Relaxed structures from a DFT study of CHOH adsorbed on Ir(211) precovered with 9.1 CO per nm²

They can include metastable forms and reference structures, such as a clean host or a free molecule. Learned potentials proposed many of the starting structures, and made any amorphous part.

A slab (C11H2Ir72O11), relaxed in rev-vdW-DF2 with the first 36 atoms held:
96
Lattice="10.5678 0 0 -2.1136 10.3543 0 0 0 25" pbc="T T F"
Ir 9.511 0.863 6
Ir 7.397 2.589 6
Ir 5.284 4.314 6
Ir 3.17 6.04 6
Ir 1.057 7.766 6
Ir -1.057 9.492 6
Ir 3.523 0 6.788
Ir 1.409 1.726 6.788
Ir -0.705 3.451 6.788
Ir 7.75 5.177 6.788
Ir 5.636 6.903 6.788
Ir 3.523 8.629 6.788
Ir 5.988 0.863 7.575
Ir 3.875 2.589 7.575
Ir 1.761 4.314 7.575
Ir -0.352 6.04 7.575
Ir 8.102 7.766 7.575
Ir 5.988 9.492 7.575
Ir 0 0 8.363
Ir 8.454 1.726 8.363
Ir 6.341 3.451 8.363
Ir 4.227 5.177 8.363
Ir 2.114 6.903 8.363
Ir 0 8.629 8.363
Ir 2.466 0.863 9.151
Ir 0.352 2.589 9.151
Ir 8.806 4.314 9.151
Ir 6.693 6.04 9.151
Ir 4.579 7.766 9.151
Ir 2.466 9.492 9.151
Ir 7.045 0 9.938
Ir 4.932 1.726 9.938
Ir 2.818 3.451 9.938
Ir 0.705 5.177 9.938
Ir -1.409 6.903 9.938
Ir 7.045 8.629 9.938
Ir 9.499 0.846 10.702
Ir 7.381 2.575 10.704
Ir 5.275 4.311 10.699
Ir 3.16 6.031 10.71
Ir 1.048 7.753 10.712
Ir -1.058 9.481 10.698
Ir 1.409 1.706 11.467
Ir 9.845 3.429 11.468
Ir 7.73 5.172 11.473
Ir 5.629 6.896 11.511
Ir 3.515 8.622 11.508
Ir 1.401 10.349 11.512
Ir 5.983 0.855 12.316
Ir 3.872 2.584 12.297
Ir 1.779 4.319 12.285
Ir -0.352 6.054 12.288
Ir 8.1 7.759 12.295
Ir 5.986 9.481 12.31
Ir 4.231 5.165 13.039
Ir -0.015 8.629 13.042
Ir 10.552 0.01 13.053
Ir 6.354 3.438 13.06
Ir 2.104 6.891 13.051
Ir 8.478 1.755 13.185
Ir 0.36 2.589 13.746
Ir 8.806 4.329 13.755
Ir 2.379 0.838 13.98
Ir 6.678 5.96 13.986
Ir 4.546 7.707 13.954
Ir 2.407 9.447 13.959
Ir 4.921 1.751 14.602
Ir 2.846 3.504 14.589
Ir 0.638 5.091 14.622
Ir -1.374 6.926 14.59
Ir 7.088 8.639 14.588
Ir 7.066 0.013 14.723
C 8.422 1.551 15.262
C 1.8 0.633 15.726
H 9.348 1.18 15.722
H 7.089 2.854 15.68
C 6.521 5.429 15.748
C 4.172 7.176 15.689
C 1.896 9.001 15.683
O 7.978 2.588 16.025
C 3.027 3.923 16.398
C 0.303 4.625 16.394
C -1.06 7.095 16.422
C 7.298 8.888 16.421
C 4.917 1.826 16.464
C 4.68 10.023 16.544
O 1.43 0.543 16.817
O 3.963 6.881 16.785
O 1.592 8.758 16.77
O 6.447 5.09 16.852
O 3.163 4.2 17.511
O 0.054 4.273 17.465
O 4.918 1.86 17.62
O -0.86 7.22 17.553
O 7.437 9.097 17.551
O 4.531 9.825 17.669

A slab (C11H2Ir72O11), relaxed in rev-vdW-DF2 with the first 36 atoms held:
96
Lattice="10.5678 0 0 -2.1136 10.3543 0 0 0 25" pbc="T T F"
Ir 9.511 0.863 6
Ir 7.397 2.589 6
Ir 5.284 4.314 6
Ir 3.17 6.04 6
Ir 1.057 7.766 6
Ir -1.057 9.492 6
Ir 3.523 0 6.788
Ir 1.409 1.726 6.788
Ir -0.705 3.451 6.788
Ir 7.75 5.177 6.788
Ir 5.636 6.903 6.788
Ir 3.523 8.629 6.788
Ir 5.988 0.863 7.575
Ir 3.875 2.589 7.575
Ir 1.761 4.314 7.575
Ir -0.352 6.04 7.575
Ir 8.102 7.766 7.575
Ir 5.988 9.492 7.575
Ir 0 0 8.363
Ir 8.454 1.726 8.363
Ir 6.341 3.451 8.363
Ir 4.227 5.177 8.363
Ir 2.114 6.903 8.363
Ir 0 8.629 8.363
Ir 2.466 0.863 9.151
Ir 0.352 2.589 9.151
Ir 8.806 4.314 9.151
Ir 6.693 6.04 9.151
Ir 4.579 7.766 9.151
Ir 2.466 9.492 9.151
Ir 7.045 0 9.938
Ir 4.932 1.726 9.938
Ir 2.818 3.451 9.938
Ir 0.705 5.177 9.938
Ir -1.409 6.903 9.938
Ir 7.045 8.629 9.938
Ir 9.501 0.858 10.707
Ir 7.398 2.582 10.71
Ir 5.276 4.303 10.709
Ir 3.165 6.035 10.708
Ir 1.053 7.756 10.705
Ir -1.065 9.479 10.701
Ir 1.395 1.722 11.48
Ir 9.857 3.439 11.509
Ir 7.741 5.164 11.507
Ir 5.628 6.892 11.508
Ir 3.509 8.62 11.508
Ir 1.405 10.347 11.476
Ir 5.991 0.851 12.298
Ir 3.879 2.594 12.29
Ir 1.746 4.312 12.299
Ir -0.365 6.033 12.299
Ir 8.094 7.757 12.301
Ir 5.978 9.485 12.299
Ir 4.219 5.173 13.038
Ir 2.096 6.898 13.047
Ir 8.467 1.709 13.052
Ir 6.34 3.437 13.05
Ir -0.015 8.642 13.059
Ir -2.105 10.347 13.076
Ir 2.458 0.856 13.754
Ir 0.357 2.509 13.986
Ir 8.79 4.253 13.962
Ir 6.661 5.985 13.962
Ir 4.52 7.726 13.961
Ir 2.385 9.463 13.978
Ir 7.084 0.063 14.603
Ir 4.92 1.731 14.596
Ir 2.859 3.485 14.589
Ir 0.729 5.201 14.601
Ir -1.362 6.956 14.598
Ir 7.037 8.629 14.606
H 10.469 0.099 15.637
C 8.578 3.775 15.737
C 6.278 5.461 15.696
C 4.023 7.309 15.696
C 1.825 9.213 15.724
C 0.335 1.951 15.837
C 7.422 0.456 16.389
O 0.13 0.776 16.356
C 3.125 3.847 16.397
C -1.162 7.408 16.393
C 4.914 1.707 16.461
C 0.757 5.356 16.454
C 6.842 8.48 16.456
H 0.532 2.669 16.649
O 6.056 5.152 16.786
O 3.714 7.07 16.782
O 1.484 9.106 16.822
O 8.497 3.499 16.856
O 7.678 0.738 17.481
O 3.319 4.094 17.509
O -1.009 7.73 17.493
O 4.889 1.663 17.615
O 0.771 5.431 17.609
O 6.676 8.333 17.59

A slab (C11H2Ir72O11), relaxed in rev-vdW-DF2 with the first 36 atoms held:
96
Lattice="10.5678 0 0 -2.1136 10.3543 0 0 0 25" pbc="T T F"
Ir 9.511 0.863 6
Ir 7.397 2.589 6
Ir 5.284 4.314 6
Ir 3.17 6.04 6
Ir 1.057 7.766 6
Ir -1.057 9.492 6
Ir 3.523 0 6.788
Ir 1.409 1.726 6.788
Ir -0.705 3.451 6.788
Ir 7.75 5.177 6.788
Ir 5.636 6.903 6.788
Ir 3.523 8.629 6.788
Ir 5.988 0.863 7.575
Ir 3.875 2.589 7.575
Ir 1.761 4.314 7.575
Ir -0.352 6.04 7.575
Ir 8.102 7.766 7.575
Ir 5.988 9.492 7.575
Ir 0 0 8.363
Ir 8.454 1.726 8.363
Ir 6.341 3.451 8.363
Ir 4.227 5.177 8.363
Ir 2.114 6.903 8.363
Ir 0 8.629 8.363
Ir 2.466 0.863 9.151
Ir 0.352 2.589 9.151
Ir 8.806 4.314 9.151
Ir 6.693 6.04 9.151
Ir 4.579 7.766 9.151
Ir 2.466 9.492 9.151
Ir 7.045 0 9.938
Ir 4.932 1.726 9.938
Ir 2.818 3.451 9.938
Ir 0.705 5.177 9.938
Ir -1.409 6.903 9.938
Ir 7.045 8.629 9.938
Ir 9.499 0.846 10.702
Ir 7.38 2.575 10.704
Ir 5.275 4.311 10.699
Ir 3.159 6.03 10.71
Ir 1.048 7.753 10.711
Ir -1.058 9.481 10.698
Ir 1.409 1.706 11.467
Ir 9.844 3.429 11.468
Ir 7.729 5.172 11.473
Ir 5.629 6.896 11.511
Ir 3.515 8.621 11.508
Ir 1.401 10.349 11.512
Ir 5.982 0.855 12.315
Ir 3.871 2.584 12.298
Ir 1.778 4.319 12.286
Ir -0.353 6.055 12.288
Ir 8.099 7.759 12.294
Ir 5.985 9.48 12.31
Ir 4.23 5.165 13.04
Ir -0.016 8.629 13.041
Ir 10.551 0.009 13.053
Ir 6.354 3.438 13.06
Ir 2.104 6.891 13.051
Ir 8.478 1.754 13.185
Ir 0.36 2.589 13.747
Ir 8.805 4.328 13.755
Ir 2.379 0.836 13.981
Ir 6.678 5.959 13.986
Ir 4.545 7.707 13.955
Ir 2.406 9.447 13.958
Ir 4.922 1.754 14.602
Ir 2.84 3.5 14.589
Ir 0.636 5.093 14.622
Ir -1.374 6.929 14.59
Ir 7.085 8.638 14.588
Ir 7.065 0.012 14.722
C 8.427 1.545 15.262
C 1.8 0.624 15.726
H 9.352 1.169 15.719
H 7.102 2.855 15.684
C 6.525 5.428 15.748
C 4.163 7.157 15.683
C 1.899 9 15.682
O 7.989 2.582 16.028
C 2.989 3.898 16.406
C 0.279 4.649 16.395
C -1.061 7.126 16.419
C 7.277 8.886 16.423
C 4.943 1.855 16.462
C 4.663 10.016 16.54
O 1.429 0.53 16.817
O 3.947 6.845 16.773
O 1.599 8.756 16.77
O 6.454 5.088 16.852
O 3.103 4.158 17.526
O 0.014 4.314 17.467
O -0.859 7.269 17.547
O 4.969 1.912 17.618
O 7.405 9.094 17.555
O 4.499 9.809 17.661

A slab (C11H2Ir72O11), relaxed in rev-vdW-DF2 with the first 36 atoms held:
96
Lattice="10.5678 0 0 -2.1136 10.3543 0 0 0 25" pbc="T T F"
Ir 9.511 0.863 6
Ir 7.397 2.589 6
Ir 5.284 4.314 6
Ir 3.17 6.04 6
Ir 1.057 7.766 6
Ir -1.057 9.492 6
Ir 3.523 0 6.788
Ir 1.409 1.726 6.788
Ir -0.705 3.451 6.788
Ir 7.75 5.177 6.788
Ir 5.636 6.903 6.788
Ir 3.523 8.629 6.788
Ir 5.988 0.863 7.575
Ir 3.875 2.589 7.575
Ir 1.761 4.314 7.575
Ir -0.352 6.04 7.575
Ir 8.102 7.766 7.575
Ir 5.988 9.492 7.575
Ir 0 0 8.363
Ir 8.454 1.726 8.363
Ir 6.341 3.451 8.363
Ir 4.227 5.177 8.363
Ir 2.114 6.903 8.363
Ir 0 8.629 8.363
Ir 2.466 0.863 9.151
Ir 0.352 2.589 9.151
Ir 8.806 4.314 9.151
Ir 6.693 6.04 9.151
Ir 4.579 7.766 9.151
Ir 2.466 9.492 9.151
Ir 7.045 0 9.938
Ir 4.932 1.726 9.938
Ir 2.818 3.451 9.938
Ir 0.705 5.177 9.938
Ir -1.409 6.903 9.938
Ir 7.045 8.629 9.938
Ir 9.503 0.852 10.714
Ir 7.395 2.584 10.708
Ir 5.28 4.303 10.705
Ir 3.159 6.027 10.703
Ir 1.047 7.762 10.706
Ir -1.058 9.487 10.708
Ir 1.396 1.714 11.515
Ir 9.856 3.439 11.508
Ir 7.738 5.167 11.511
Ir 5.633 6.896 11.474
Ir 3.517 8.623 11.472
Ir 1.401 10.341 11.518
Ir 5.975 0.859 12.299
Ir 3.868 2.583 12.294
Ir 1.749 4.308 12.301
Ir -0.366 6.035 12.294
Ir 8.099 7.755 12.297
Ir 5.992 9.499 12.294
Ir 6.33 3.443 13.04
Ir -0.004 8.618 13.042
Ir 8.457 1.718 13.054
Ir 4.21 5.191 13.06
Ir 2.126 6.891 13.064
Ir 8.448 10.349 13.063
Ir 4.568 7.751 13.751
Ir 2.448 0.816 13.964
Ir 0.33 2.551 13.979
Ir 8.76 4.276 13.96
Ir 6.614 5.991 13.972
Ir 2.446 9.406 13.981
Ir 4.985 1.782 14.597
Ir 2.854 3.496 14.592
Ir 0.711 5.204 14.595
Ir -1.358 6.98 14.602
Ir 7.018 8.612 14.606
Ir 4.936 10.35 14.595
H 9.684 0.425 15.632
C 8.372 3.887 15.726
C 6.016 5.656 15.691
C 2.324 8.73 15.702
C 2.331 0.474 15.781
C 0.009 2.105 15.828
O 9.99 1.071 16.347
C -1.013 7.547 16.338
C 5.244 2.144 16.405
C 2.973 3.778 16.43
C 7.074 0.059 16.459
C 0.64 5.324 16.452
C 6.942 8.427 16.461
H 0.347 2.767 16.641
O 8.158 3.659 16.839
O 5.638 5.478 16.768
O 2.288 8.305 16.775
O 2.306 0.315 16.926
O -0.753 7.949 17.39
O 5.438 2.4 17.515
O 7.094 0.085 17.613
O 3.058 3.957 17.569
O 0.574 5.361 17.606
O 6.875 8.273 17.604

A slab (C10Ir72O10), relaxed in rev-vdW-DF2 with the first 36 atoms held:
92
Lattice="10.5678 0 0 -2.1136 10.3543 0 0 0 25" pbc="T T F"
Ir 9.511 0.863 6
Ir 7.397 2.589 6
Ir 5.284 4.314 6
Ir 3.17 6.04 6
Ir 1.057 7.766 6
Ir -1.057 9.492 6
Ir 3.523 0 6.788
Ir 1.409 1.726 6.788
Ir -0.705 3.451 6.788
Ir 7.75 5.177 6.788
Ir 5.636 6.903 6.788
Ir 3.523 8.629 6.788
Ir 5.988 0.863 7.575
Ir 3.875 2.589 7.575
Ir 1.761 4.314 7.575
Ir -0.352 6.04 7.575
Ir 8.102 7.766 7.575
Ir 5.988 9.492 7.575
Ir 0 0 8.363
Ir 8.454 1.726 8.363
Ir 6.341 3.451 8.363
Ir 4.227 5.177 8.363
Ir 2.114 6.903 8.363
Ir 0 8.629 8.363
Ir 2.466 0.863 9.151
Ir 0.352 2.589 9.151
Ir 8.806 4.314 9.151
Ir 6.693 6.04 9.151
Ir 4.579 7.766 9.151
Ir 2.466 9.492 9.151
Ir 7.045 0 9.938
Ir 4.932 1.726 9.938
Ir 2.818 3.451 9.938
Ir 0.705 5.177 9.938
Ir -1.409 6.903 9.938
Ir 7.045 8.629 9.938
Ir 9.497 0.853 10.7
Ir 7.388 2.584 10.709
Ir 5.274 4.303 10.715
Ir 3.161 6.028 10.715
Ir 1.054 7.756 10.709
Ir -1.064 9.476 10.7
Ir 1.403 1.719 11.459
Ir 9.845 3.448 11.474
Ir 7.742 5.163 11.517
Ir 5.625 6.89 11.506
Ir 3.511 8.619 11.517
Ir 1.409 10.336 11.474
Ir 5.983 0.854 12.301
Ir 3.887 2.591 12.294
Ir 1.761 4.326 12.294
Ir -0.36 6.033 12.301
Ir 8.096 7.758 12.297
Ir 5.981 9.484 12.297
Ir 0.012 0.015 13.075
Ir 8.467 1.709 13.074
Ir 6.339 3.437 13.051
Ir 4.219 5.168 13.063
Ir 2.1 6.899 13.051
Ir -0.019 8.638 13.074
Ir 2.428 0.852 13.751
Ir 0.349 2.549 13.751
Ir 8.799 4.232 13.984
Ir 6.665 5.998 13.957
Ir 4.543 7.73 13.957
Ir 2.386 9.468 13.984
Ir 7.048 0.015 14.6
Ir 4.945 1.768 14.592
Ir 2.743 3.359 14.624
Ir 0.743 5.199 14.592
Ir -1.395 6.909 14.6
Ir 7.124 8.726 14.601
C 8.671 3.58 15.716
C 6.366 5.522 15.725
C 4.137 7.342 15.724
C 1.773 9.212 15.716
C 7.736 9.476 16.189
C 5.193 2.155 16.399
C 2.455 3.006 16.43
C 1.072 5.519 16.399
C 7.126 0.02 16.464
C -1.406 6.986 16.464
O 8.614 3.172 16.795
O 6.217 5.237 16.833
O 3.888 7.138 16.833
O 1.385 9.075 16.795
O 8.183 10.023 17.105
O 5.369 2.428 17.508
O 2.237 2.739 17.532
O 1.304 5.746 17.509
O 7.169 0.001 17.618
O -1.432 7.026 17.618
